DFT results

Formula  Space group  Functional  Wannier-Mott exciton radius [Å]  Excitonic binding energy EB from the Mott–Wannier model [eV]
Bi3O4Cl  No. 123  the Wannier-Mott model (on r2SCAN's masses and permittivity)  5.7  0.221
NaInTe2  I-42d  the Wannier-Mott model (on r2SCAN's masses and permittivity)  19.5  0.064
defect chalcopyrite HgGa2Te4  -  the Wannier-Mott model (on r2SCAN's masses and permittivity)  68.2  0.011
CdMo3S4  No. 1  the Wannier-Mott model (on r2SCAN's masses and permittivity)  10.7  0.052
Pb2HgBr2F2  No. 139  the Wannier-Mott model (on r2SCAN's masses and permittivity)  4.8  0.286
antiperovskite Rb3AuO  -  the Wannier-Mott model (on r2SCAN's masses and permittivity)  9.6  0.157
NaInSe2  No. 166  the Wannier-Mott model (on r2SCAN's masses and permittivity)  13.5  0.083
KInS2  No. 140  the Wannier-Mott model (on r2SCAN's masses and permittivity)  10.2  0.150
Cd2PI  No. 112  the Wannier-Mott model (on r2SCAN's masses and permittivity)  35.0  0.032
wurtzite GaP  -  the Wannier-Mott model (on r2SCAN's masses and permittivity)  43.6  0.018
KSnGeH  No. 156  the Wannier-Mott model (on r2SCAN's masses and permittivity)  92.8  0.008